DFT results

We ran DFT-HSE06 on a C atom (bonded to 1 H at 1.09 Å and 3 Si at 1.86 Å; 0.8 Å into the 4H-SiC from the interface at the C face (000-1) of 4H-SiC) in a stack of 4H-SiC with SiO2 films on its polar faces (remark: one small model of the interface) and found that its ground-state intrinsic atomic orbital charge q_IAO of C is -1.00 e.